Calculated properties

gas-phase dissociation La(vinyl)Cl2⁻ → LaCl2 + C2H3⁻ by ωB97M-V//ωB97X-D3(BJ) (remark: not checked against measurements) -> 0 K dissociation energy 3.82 eV
gas-phase dissociation AlH(OiPr)⁻ → AlH + OiPr⁻ by ωB97M-V//ωB97X-D3(BJ) (remark: not checked against measurements) -> 0 K dissociation energy 2.84 eV